Calculated properties

According to RPBE on rescaled r2SCAN geometries, a freestanding 1.73-nm-thick (0001)-oriented thin film of hexagonal Os (osmium) (space group P63/mmc) (8 monolayers, 300 K, transport along [1-100]) (remark: not checked against measurements) has a ballistic Landauer conductance per unit width at μ − EF = -0.2 eV of 27.5 G₀/nm, a ballistic Landauer conductance per unit width at μ − EF = -0.1 eV of 28.7 G₀/nm, a ballistic Landauer conductance per unit width at μ − EF = +0.1 eV of 29.6 G₀/nm and a ballistic Landauer conductance per unit width at μ − EF = +0.2 eV of 29.9 G₀/nm.